- AlBSbP (I212121): GGA-PBEsol enthalpy of formation 0.06 eV per atom